{"formula": "clean TiN(100) surface", "case": "Ta atom (in C12H29N3Ta; bonded to 3 N, and to N of the surface) of the adsorbed product of the step Ta(NtBu)(NEt2)3 → Ta(NtBu)(NEt2)2* + NEt2*, surface coverage 0.86 nm⁻²", "xc": "r²SCAN+rVV10", "remark": "the product may have lower forms", "shortest bond length Ta-N [Å]": 1.88, "longest bond length Ta-N [Å]": 2.12, "bond length Ta-N (to the surface) [Å]": 2.01, "height above the adsorbate-free surface's top heavy atom [Å]": 2.1}